Simulation summary

amorphous InGaZnO4, O atom (bonded to 1 Ga and 3 Zn; 2.98 Å from the defect) at an O vacancy (charge +2; the missing O was bonded to 1 In, 1 Ga and 2 Zn; nearest metals Zn at 1.9 Å, Ga at 2.1 Å, Zn at 2.5 Å, In at 3.0 Å and Ga at 3.1 Å) / HSE06 on r2SCAN geometries (remark: such values missed their lab check; a learned potential made the glass) / electric quadrupole coupling constant C_Q of the O-17 nucleus: 2.18 MHz